{"compound": "ordered CoGa₀.₂Al₀.₈", "space_group": "P4/mmm, no. 123", "system": "(110) slab, film thickness 4.0 Å", "method": "r2SCAN", "remark": "doubtful", "average DOS within approximately ±0.2 eV of the Fermi level [states/eV per atom]": 0.529, "DOS spin polarization near EF [%]": -7.41}
{"compound": "WPt₄Cu₃", "space_group": "C2/m, no. 12", "method": "r2SCAN", "average DOS within approximately ±0.4 eV of the Fermi level [states/eV per atom]": 0.519}